Computed values

[DFT-HSE06] Sc₃Zr₂Co₂, (001) film, about 15 Å thick (on the ordered crystal's own axes), with Lu for the outermost Sc: electronic DOS in a window of about ±0.2 eV centered on the Fermi energy = 0.904 states/eV per atom
[WC] triclinic Cu₈TeSe₃S₄ (P1): theoretical bandgap = 0.00 eV